4H-silicon carbide (space group P6₃mc), Ti_Si-S_C pair, 4H polytype, charge +1, spin 1/2, on the quasi-cubic site of C and the quasi-cubic site of Si, about Cs symmetry, nucleus: Ti with 4 C at 1.97 to 2.40 Å, 1 S at 2.39 Å and 1 Si at 2.64 Å, part of the defect and with the most spin by r²SCAN on HSE06 geometries (remark: not fully relaxed) => net unpaired spin inside the atomic Voronoi polyhedron 0.678 electrons
monoclinic hafnia (space group P2₁/c), Nᵢ-Nb_Hf pair, charge -1, spin 1/2, about C1 symmetry, nucleus: Hf with 7 O at 2.03 to 2.27 Å, 3.95 Å from the atom with the most spin by HSE06 (remark: this charge is never the stable one) => net unpaired spin inside the atomic Voronoi polyhedron 0.004 electrons, d-projected spin magnetization within the atom's PAW sphere 0.004 electrons